Computed values

## BaHf(AsO4)2 (C2/m), hole carriers
HSE06+SOC results
S (600 K, doping 1e+18 cm⁻³): 794 μV/K
S (600 K, doping 1e+19 cm⁻³): 595 μV/K
S (600 K, doping 1e+20 cm⁻³): 397 μV/K
S (600 K, doping 1e+21 cm⁻³): 202 μV/K

## BaYAgO3 (P2_1/m), at 300 K
DFT-r2SCAN results
cubic force at classical thermal amplitudes (% of harmonic): 19
four-phonon share of heat-carrying phonon scattering in per cent: 10
percentage of lattice thermal conductivity from wave-like tunnelling: 7